Ag₂K₃Te₂Cl (R3̄m) by the Wannier-Mott model (on r2SCAN's masses and permittivity) → exciton binding energy in the hydrogenic Wannier model 0.050 eV, Wannier exciton Bohr radius aX 27.9 angstrom